Calculated properties

PBEsol run on MgZnGe2O6 [R3] finished: mean electron mass = 0.28 m_e
PBE run on Pb₂ZrHfO₆ [Amm2] finished: mean electron mass = 0.35 m_e